Simulation summary

When Hf2ZrTiSi4 (space group Pmm2) is calculated with PET-MAD-S 1.6 (machine-learned potential), the ΔE_f is -0.50 eV/atom.